compound  system  method  remark  interatomic distance between bonded Mo and H atoms [angstrom]  minimum Mo–Mo bond length [angstrom]  upper end of the Mo–Mo bond-length range [angstrom]  surface–adsorbate Mo–Si bond length [angstrom]
adsorbate-free Mo(110)  surface Mo atom (bonded to H and 10 Mo, and to Si of the adsorbate; level with the adsorbate-free surface's top heavy atom; one of 2 alike) beside intact adsorbed SiH2Cl2, coverage = 0.89/nm2  r2SCAN+rVV10  at best metastable, as a reacted form is lower  1.82  2.71  3.17  2.49